Calculated properties

At the r2SCAN+rVV10 level, glassy Ge<sub>45</sub>Te<sub>50</sub>Se<sub>5</sub> (remark: a learned potential made the glass) shows a volumetric mass density of 5.50 g/cm3. According to r2SCAN+rVV10, amorphous Si57Mg43 oxide (remark: a learned potential made the glass) has a mass per unit volume of 2.671 g/cm3, a Young's modulus E of 90.072 GPa, an average coordination number of the cations of 4.323, a mean bond length ⟨d⟩ of 1.814 Å and a formation energy of -2.979 eV per atom. At the r2SCAN+rVV10 level, glassy (Ta<sub>2</sub>O<sub>5</sub>)<sub>0.471</sub>(SiO<sub>2</sub>)<sub>0.279</sub>(TeO<sub>2</sub>)<sub>0.25</sub> (remark: a learned potential made the glass) shows a mass per unit volume of 6.144 g/cm3, a Young's modulus E of 71.071 GPa, an average coordination number of the cations of 4.962, a mean bond length ⟨d⟩ of 1.896 Å and a formation energy of -2.702 eV per atom. At the r2SCAN+rVV10 level, glassy (Ta<sub>2</sub>O<sub>5</sub>)<sub>0.379</sub>(HfO<sub>2</sub>)<sub>0.621</sub> (remark: a learned potential made the glass) shows a volumetric mass density of 8.32 g/cm3. According to r2SCAN+rVV10, glassy (ZnO)<sub>0.573</sub>(In<sub>2</sub>O<sub>3</sub>)<sub>0.177</sub>(SnO<sub>2</sub>)<sub>0.207</sub>(Ga<sub>2</sub>O<sub>3</sub>)<sub>0.043</sub> (remark: a learned potential made the glass) has a mass per unit volume of 6.245 g/cm3, a Young's modulus E of 108.867 GPa, an average coordination number of the cations of 4.957, a mean bond length ⟨d⟩ of 2.056 Å and a formation energy of -1.708 eV per atom. According to a learned potential, amorphous As27S39.4Se33.6 has a density (d) of 3.407 g/cm3, an atomic number density ρ<sub>0</sub> of 34.552 atoms/nm³ and an average number of nearest neighbors per atom of 2.268. At the DFT (r2SCAN) level, melt-quenched amorphous Co<sub>50</sub>Ta<sub>50</sub> (at.%) (remark: a learned potential made the glass) shows a volumetric mass density of 13.9 g/cm3. At the r2SCAN+rVV10 level, glassy Si<sub>0.69</sub>Al<sub>0.31</sub>O<sub>0.738</sub>N<sub>0.738</sub> (remark: a learned potential made the glass) shows a volumetric mass density of 2.96 g/cm3.